First-principles data

HSE gives B<sub>C</sub>–Si<sub>C</sub> in 4H-SiC (4H polytype, charge 0, spin 1/2, on the quasi-cubic site of C and the quasi-cubic site of C, about C1 symmetry, nucleus: Si with 2 C at 1.85 Å, 1 B at 1.92 Å and 1 Si at 2.19 Å, 1.92 Å from the atom with the most spin) (remark: the isotropic part lacks core polarization) a smallest-magnitude principal value of the ²⁹Si hyperfine tensor of 18.8 MHz, a ²⁹Si A-tensor principal component of second-largest magnitude of 20.4 MHz and a ²⁹Si HF tensor principal value A<sub>ii</sub> (largest in magnitude) of -49.6 MHz.